DFT results

optB88-vdW//rev-vdW-DF2 run on reaction Ru(CH3C(CH)CHC(CH2)CH3)(dmpd)* → Ru(dmpd)* + CH3C(CH)CHC(CH2)CH3* on Ru(10-15), dmpd: 2,4-dimethylpentadienyl (remark: this method puts whole depositions too far uphill) finished: ΔE of reaction with adsorbates at infinite separation = -0.40 eV
RPBE//rev-vdW-DF2 run on the reaction MoBr2* → MoBr* + Br* on Mo(110) (remark: this method puts whole depositions too far uphill) finished: ΔE of reaction with adsorbates at infinite separation = -0.02 eV